First-principles data

[HSE06] gallium(II) sulfide (GaS) in R3̄m, sulfur-site ruthenium, 1/14 substitution: calculated gap between filled and empty levels = 1.187 eV, net spin moment of the cell = 2 μB, largest spin moment on one atom = 1.727 μB
[HSE06] Mg₃CdZn₂S₆ in Cm, magnesium-site bismuth (site 1 of 3), 1/9 substitution: calculated gap between filled and empty levels = 1.299 eV, net spin moment of the cell = 1 μB, largest spin moment on one atom = 0.306 μB
[PBEsol] Ga₃AlN₄ in R3m, neutral vacancy on the gallium sublattice (site 3 of 3), periodic cell with 32 atoms: calculated gap between filled and empty levels = 0.121 eV
[HSE06] monazite-type CaSeO4 in P21/c, neutral Li interstitial, 24-atom cell: calculated gap between filled and empty levels = 2.410 eV, net spin moment of the cell = 1 μB, largest spin moment on one atom = 0.316 μB
[r2SCANh] CuAsF5 in C2/c, Cl substituting for F (next to 1 As), 1 in 20 (remark: not the ground state): calculated gap between filled and empty levels = 3.069 eV, net spin moment of the cell = 4 μB, largest spin moment on one atom = 0.826 μB
[r2SCAN50] RbAuS2O8 in P-1, neutral H interstitial, 36-atom cell: calculated gap between filled and empty levels = 5.730 eV, net spin moment of the cell = 1 μB, largest spin moment on one atom = 0.651 μB
[HSE06+D3(BJ)] beta-arsenic telluride in R3̄m, tellurium-site boron (6-fold site), 1/21 substitution: calculated gap between filled and empty levels = 0.000 eV
[r2SCAN+rVV10] Mo₂SSe₂Te in P3m1, selenium-site chlorine (site 1 of 2), 25% Cl substitution: calculated gap between filled and empty levels = 0.000 eV
[vdW-DF-cx] In2Ga5As2Sb5 in Imm2: calculated gap between filled and empty levels = 0.000 eV
[PBEsol] stannite copper cadmium tin sulfide in I4̄2m, tin-site ruthenium, 1/4 substitution: calculated gap between filled and empty levels = 0.072 eV
[PBEsol] YSc₆InN₈ in P4/mmm, neutral vacancy on the scandium sublattice (site 2 of 3), periodic cell with 32 atoms: calculated gap between filled and empty levels = 0.000 eV
[SCAN+rVV10] ScZn₂BiO₆ in R3, zinc-site gold (site 2 of 2), 1/8 substitution: calculated gap between filled and empty levels = 0.000 eV
[TASK] Mg₃CdSn₂O₆ in Pm, tin-site copper (4-fold site), 1/4 substitution: calculated gap between filled and empty levels = 0.923 eV
[HSE06] TiPdSi in Pnma, palladium-site zinc, 12.5% Zn substitution: calculated gap between filled and empty levels = 0.000 eV
[r2SCAN+rVV10] BaSr₂Mn₂Si₄O₁₄ in C2, neutral vacancy on the silicon sublattice (site 2 of 2), periodic cell with 46 atoms: calculated gap between filled and empty levels = 0.612 eV
[PBEsol] Sn4Ge2S3Te3 in Pm, neutral Sn-on-Te antisite (next to 6 Sn), 24-atom cell: calculated gap between filled and empty levels = 0.000 eV